Simulation summary

With r2SCAN, we obtain for Rb<sub>2</sub>Nb<sub>3</sub>F<sub>9</sub> in C2/m a density of 4.17 g/cm³, an energy above competing phases of -14 meV/atom and a cohesive energy of 5.08 eV/atom. With r2SCAN, we obtain for Pd<sub>4</sub>Au<sub>3</sub>Zn in I4/mmm a density of 14.29 g/cm³, an energy above competing phases of 22 meV/atom, a cohesive energy of 3.73 eV/atom and a states at Fermi level of 0.50 per eV per atom. Calculations on MoSi35C36 in P3m1 with r2SCAN yield a density of 3.34 g/cm³, an energy above competing phases of 53 meV/atom and a cohesive energy of 6.40 eV/atom. Calculations on chalcopyrite lithium aluminum telluride with r2SCAN yield a density of 3.98 g/cm³, an energy above competing phases of -57 meV/atom and a cohesive energy of 3.28 eV/atom.